DFT results

crystal, symmetry, system, functional, remark, result
In2O, Pn-3m, -, DFT-LDA, -, density of states within about 0.2 eV of the Fermi level 0.499 states/eV per atom
Co2ScSi2, "I4/mmm, No. 139", -, GGA-PBE, -, volume 14 Å³/atom
Al8C3Sn3, "C2/m, No. 12", at 5 GPa, GGA-PBEsol, -, lattice constant a 21.37 Å; lattice constant b 3.207 Å; lattice constant c 6.999 Å; density 4.412 g/cm³; mean distance to the nearest neighbour 2.121 Å; shortest distance from Sn to its first shell of neighbours 2.600 Å
CrMoN2, "R-3m, No. 166", -, SevenNet-0 (machine-learned potential), not the ground state, energy of formation -0.4 eV/atom